Rb2HgO2 (001) grown on hexagonal CdS (10-10) was studied in r2SCAN+rVV10 with HSE06 band edges, where its valence band offset E_v(Rb2HgO2) − E_v(CdS) equals 0.08 eV and its conduction band offset E_c(Rb2HgO2) − E_c(CdS) equals 1.28 eV.
Within DFT-r2SCAN, Sn3Mo on amorphous Al2O3 (remark: a learned potential made the glass; this method failed a lab check: effective work function on HfO₂) is found to have a gate electrode EWF of 4.250 eV.
Ru(0001) on MgO(001) (rock salt structure) was studied in r2SCAN+rVV10, where its separation between the metal and substrate slabs equals 2.61 angstrom.
Within DFT-r2SCAN, As substituting for Si at the CoSi(001)/Si(001) interface (1.35×10¹⁴ cm⁻²) (remark: a nearly equal site gives another shift; the contact is strongly strained; the reference site may not be converged; an idealized interface; this method failed its lab check) is found to have an E_seg (from bulk Si) of -0.80 eV, an energy to transfer the dopant from the CoSi interior to the interface of -2.02 eV and an energy to move the dopant from the silicon interior to the CoSi interior of 1.22 eV.
a Pm (0001) contact to CaF2 (111) was studied in r2SCAN+rVV10 with HSE06 band edges (remark: this method failed a lab check: a barrier's change between two metals on one substrate; 4f levels left out), where its E_c − E_F at the interface equals 1.68 eV and its E_F − E_v at the interface equals 7.81 eV.
Within r2SCAN with hybrid band edges, amorphous ScSmO3 on GaN (remark: a learned potential made the glass; 4f levels left out) is found to have a hole tunneling barrier of 0.936 eV.
a film of TiGe2 (010) on KCl (110) was studied in r2SCAN+rVV10, where its minimum interfacial distance equals 2.68 angstrom and its potential step due to the interface dipole equals 2.09 eV.
a film of CoGa (110) on AlGaN2 (100) [wurtzite (11-20)] was studied in r2SCAN+rVV10, where its minimum interfacial distance equals 2.02 angstrom and its potential step due to the interface dipole equals 0.16 eV.
Fm-3m Pb(111) on Fm-3m SnF3(111) was studied in r2SCAN+rVV10, where its minimum interfacial distance equals 2.64 angstrom and its potential step due to the interface dipole equals -1.01 eV.
a film of FeSe2 (101) on As2Se3 (010) was studied in r2SCAN+rVV10, where its ideal work of separation (W_sep) equals 0.38 J/m², its minimum interfacial distance equals 2.77 angstrom and its potential step due to the interface dipole equals 0.13 eV.
Within r2SCAN with hybrid band edges, amorphous Zr0.9P0.1O2.05 on 4H-SiC (remark: a learned potential made the glass) is found to have a hole tunneling barrier of 2.207 eV.
I-43d Y2C3(100) on P42/nmc HfO2(001) was studied in r2SCAN+rVV10, where its minimum interfacial distance equals 2.08 angstrom and its potential step due to the interface dipole equals -0.24 eV.
a Nb2AlC/AlGaN2 (0001) Schottky contact was studied in DFT-r2SCAN, where its interfacial energy γ equals -1.43 J/m².
SrBi2O4 (100) grown on BeS (110) was studied in r2SCAN+rVV10 with HSE06 band edges, where its valence band offset E_v(SrBi2O4) − E_v(BeS) equals -0.64 eV and its conduction band offset E_c(SrBi2O4) − E_c(BeS) equals -1.18 eV.
Within r2SCAN+rVV10, a film of TiAl3 (101) on ZnSnSb2 (110) (remark: this method failed a lab check: work of separation) is found to have an ideal work of separation (W_sep) of 2.08 J/m².
Within r2SCAN+rVV10, a film of Co2FeSi (110) on Ga2Se3 (010) is found to have a minimum interfacial distance of 2.42 angstrom and a potential step due to the interface dipole of 0.75 eV.
crystalline Mo3AlN4/amorphous ZrO2, with 2 O/nm² at the interface was studied in DFT-r2SCAN (remark: a learned potential made the glass), where its Φ_m of the separated electrode equals 4.936 eV and its unrelaxed work of separation equals 4.043 J/m².
Within r2SCAN+rVV10, R-3m AgScO2(01-12) on R-3m NaRhO2(10-14) is found to have an ideal work of separation (W_sep) of 2.08 J/m², a minimum interfacial distance of 2.02 angstrom and a potential step due to the interface dipole of 0.59 eV.
Within r2SCAN+rVV10, a film of zinc-blende BN (110) on single-layer SnS2 (remark: this method missed its lab check) is found to have an out-of-plane ε_∞ of the film of 4.47.
Pnma YCrO3(100) on F-43m CdSe(110) was studied in r2SCAN+rVV10, where its ideal work of separation (W_sep) equals 0.60 J/m², its minimum interfacial distance equals 2.20 angstrom and its potential step due to the interface dipole equals -0.55 eV.
Within DFT-r2SCAN, Pd-doped Pt at 650 K is found to have a free energy of grain boundary segregation of -0.023 eV, a segregation energy at the most favourable site of -0.053 eV and a solute misfit volume of -0.528 Å^3.
Sb(0001) on Y2Si2O7(110) (thortveitite structure) was studied in r2SCAN+rVV10 with HSE06 band edges, where its E_c − E_F at the interface equals 3.28 eV.
a film of Ta (110) on BaCu4S3 (021) was studied in r2SCAN+rVV10 (remark: this method failed a lab check: work of separation), where its ideal work of separation (W_sep) equals 2.97 J/m².
a film of HoHg (110) on LaNbO4 (010) was studied in r2SCAN+rVV10 (remark: this method failed a lab check: work of separation), where its ideal work of separation (W_sep) equals 1.60 J/m².
CuZn (110) on top of LaAlO3 (11−20) (rhombohedral perovskite type) was studied in r2SCAN+rVV10 (remark: this method failed a lab check: a work of adhesion's change between two substrates), where its separation work equals 0.86 J/m², its W_ad (capped at 2γ_metal) equals 0.86 J/m² and its angle of contact equals 118 degrees.
Pca21 ZrO2(210) on R-3c CaCO3(10-11) was studied in r2SCAN+rVV10 with HSE06 band edges, where its valence band offset E_v(ZrO2) − E_v(CaCO3) equals 0.06 eV and its conduction band offset E_c(ZrO2) − E_c(CaCO3) equals -1.57 eV.
an Y/CdZnTe2 (110) Schottky contact was studied in DFT-r2SCAN, where its interfacial energy γ equals -1.81 J/m².
a film of YOF (0001) on GdNbO4 (22-1) was studied in r2SCAN+rVV10, where its ideal work of separation (W_sep) equals 1.88 J/m², its minimum interfacial distance equals 2.27 angstrom and its potential step due to the interface dipole equals -0.44 eV.
Within r2SCAN+rVV10, P-3m1 SnS2(0001) on F-43m GaN(111)A is found to have an ideal work of separation (W_sep) of 1.22 J/m², a minimum interfacial distance of 1.67 angstrom and a potential step due to the interface dipole of 0.46 eV.
Within r2SCAN+rVV10 with HSE06 band edges, Ru (0001) on top of Sr-terminated SrSnO3 (010) (orthorhombic perovskite type) is found to have an E_c − E_F at the interface of 0.52 eV.
Within r2SCAN+rVV10, a film of HfN (100) on AlN (10-10) is found to have a minimum interfacial distance of 2.29 angstrom and a potential step due to the interface dipole of -1.28 eV.
a TaNi2/ZnTe (110) Schottky contact was studied in DFT-r2SCAN, where its interfacial energy γ equals 1.19 J/m².